First-principles data

We ran r²SCAN-D4//ωB97X-D3(BJ) on the gas-phase dissociative electron attachment e⁻ + NiMe → Ni⁻ + CH3 (remark: not checked against measurements; the double hybrid and the other functionals disagree) and found that its thermochemical onset at 0 K is 1.43 eV.
When the gas-phase dissociative electron attachment e⁻ + W(O)Me2 → W(O)Me + CH3⁻ is calculated with PBE0-D3(BJ)//ωB97X-D3(BJ) (remark: not checked against measurements; a ground state's spin is unsure), the thermochemical onset at 0 K is 3.32 eV.
When the gas-phase electron–WF(OH) collision process yielding the W(OH)⁺ fragment ion, a neutral F atom and 2 free electrons is calculated with CCSD(T)//ωB97X-D3(BJ) (remark: not checked against measurements; a ground state's spin is unsure), the thermochemical onset at 0 K is 13.71 eV.
When the gas-phase dissociative electron attachment e⁻ + In(MeCp)Me → InMe + MeCp⁻ is calculated with ωB97M-V//ωB97X-D3(BJ) (remark: not checked against measurements), the thermochemical onset at 0 K is -0.52 eV.
When the gas-phase dissociative ionization e⁻ + SiMe3(NiPr2) → SiMe3 + NiPr2⁺ (rearranged) + 2 e⁻ is calculated with B2GP-PLYP-D3(BJ)//ωB97X-D3(BJ) (remark: not checked against measurements), the thermochemical onset at 0 K is 8.97 eV.
We ran PBE0-D3(BJ)//ωB97X-D3(BJ) on the gas-phase dissociative ionization e⁻ + AsCl2(OEt) → AsCl(OEt) + Cl⁺ + 2 e⁻ (remark: not checked against measurements) and found that its thermochemical onset at 0 K is 16.37 eV.
We ran ωB97M-V//ωB97X-D3(BJ) on the gas-phase dissociative electron attachment e⁻ + SbH2(NEtMe) → SbH2 + NEtMe⁻ (remark: not checked against measurements) and found that its thermochemical onset at 0 K is 1.41 eV.
We ran r²SCAN-D4//ωB97X-D3(BJ) on the gas-phase EI fragmentation pathway WCl₂(NH₂) + e⁻ → [WCl₂]⁺ + NH₂ + 2e⁻ (remark: not checked against measurements) and found that its thermochemical onset at 0 K is 12.12 eV.
We ran B2GP-PLYP-D3(BJ)//ωB97X-D3(BJ) on the Br-loss channel forming GeF₂⁻ in DEA to gaseous GeF₂Br (remark: not checked against measurements) and found that its thermochemical onset at 0 K is 0.36 eV.
We ran r²SCAN-D4//ωB97X-D3(BJ) on the gas-phase electron-impact dissociative ionization CrOF₂ + e⁻ → F⁺ + CrOF + 2e⁻ (remark: not checked against measurements) and found that its thermochemical onset at 0 K is 22.66 eV.
We ran ωB97M-V//ωB97X-D3(BJ) on the gas-phase dissociative ionization e⁻ + BCl3(NHMe2) → BCl2(NHMe2)⁺ + Cl + 2 e⁻ (remark: not checked against measurements) and found that its thermochemical onset at 0 K is 10.18 eV.
When the gas-phase DEA pathway from HfCl₃(OH) to the fragment anion OH⁻ and its neutral counterpart HfCl₃ is calculated with CCSD(T)//ωB97X-D3(BJ) (remark: not checked against measurements), the thermochemical onset at 0 K is 4.02 eV.
We ran PBE0-D3(BJ)//ωB97X-D3(BJ) on the gas-phase dissociative ionization e⁻ + Si(OH)(OtBu)2 → Si(OtBu)2⁺ + OH + 2 e⁻ (remark: not checked against measurements) and found that its thermochemical onset at 0 K is 11.19 eV.
When the gas-phase dissociative electron attachment e⁻ + Ni(MeCp)(OH) → Ni(OH)⁻ + MeCp is calculated with ωB97M-V//ωB97X-D3(BJ) (remark: not checked against measurements; a ground state's spin is unsure), the thermochemical onset at 0 K is 2.39 eV.
When the gas-phase DEA pathway from Nb(SH)₃ to the fragment anion SH⁻ and its neutral counterpart Nb(SH)₂ is calculated with ωB97M-V//ωB97X-D3(BJ) (remark: not checked against measurements; the neutral has a lower form), the thermochemical onset at 0 K is 1.24 eV.
We ran ωB97M-V//ωB97X-D3(BJ) on the gas-phase ion-pair formation e⁻ + SiMe2(CF3) → SiMe(CF3)⁻ + CH3⁺ + e⁻ (remark: not checked against measurements) and found that its thermochemical onset at 0 K is 11.08 eV.
When the gas-phase electron-impact dissociative ionization IrOF₃ + e⁻ → O⁺ + IrF₃ + 2e⁻ is calculated with PBE0-D3(BJ)//ωB97X-D3(BJ) (remark: not checked against measurements), the thermochemical onset at 0 K is 17.69 eV.
We ran CCSD(T)//ωB97X-D3(BJ) on the gas-phase DEA pathway from SiH(OH) to the fragment anion OH⁻ and its neutral counterpart SiH (remark: not checked against measurements) and found that its thermochemical onset at 0 K is 3.35 eV.
When the gas-phase dissociative ionization e⁻ + SiH3Br → SiH3 + Br⁺ + 2 e⁻ is calculated with PBE0-D3(BJ)//ωB97X-D3(BJ) (remark: not checked against measurements), the thermochemical onset at 0 K is 15.60 eV.
When the gas-phase dissociative ionization e⁻ + SnMe(NMe2)3 → SnMe(NMe2)2⁺ + NMe2 + 2 e⁻ is calculated with B2GP-PLYP-D3(BJ)//ωB97X-D3(BJ) (remark: not checked against measurements), the thermochemical onset at 0 K is 8.53 eV.
We ran r²SCAN-D4//ωB97X-D3(BJ) on electron ionization of gaseous B(NH₂)₂ with neutral loss of B(NH₂) to leave NH₂⁺ and 2 free electrons (remark: not checked against measurements) and found that its thermochemical onset at 0 K is 15.24 eV.
We ran B2GP-PLYP-D3(BJ)//ωB97X-D3(BJ) on the Cl-loss channel forming MoCl₄(OH)⁻ in DEA to gaseous MoCl₅(OH) (remark: not checked against measurements) and found that its thermochemical onset at 0 K is -2.26 eV.
When the polar dissociation of an isolated SiHFBrI molecule to SiHBrI⁺ and F⁻ by electron impact is calculated with r²SCAN-D4//ωB97X-D3(BJ) (remark: not checked against measurements), the thermochemical onset at 0 K is 10.56 eV.
We ran B2GP-PLYP-D3(BJ)//ωB97X-D3(BJ) on the gas-phase dissociative electron attachment e⁻ + Si(tBu)Cl2 → SiCl2⁻ + tBu (remark: not checked against measurements) and found that its thermochemical onset at 0 K is 0.57 eV.